| formula | case | method | remark | valence band edge E$_v$ of SnSe$_2$ referenced to the vacuum level beneath the polar layer [eV] | energy of the SnSe$_2$ conduction band minimum minus that of the polar layer [eV] | E$_{CBM}$(SnSe$_2$) − E$_{vac}$(below the polar layer) [eV] |
|---|---|---|---|---|---|---|
| SnSe$_2$/Ga$_2$Se$_3$ heterobilayer with polar α-In$_2$Se$_3$-type Ga$_2$Se$_3$ | 1×1 on 1×1 supercell, polar layer strained to match, polarization pointing away from SnSe$_2$, which sits on the sixfold-coordinated side | rev-vdW-DF2 with spin-orbit coupling | not checked against measurements | -5.010 | -0.024 | -4.331 |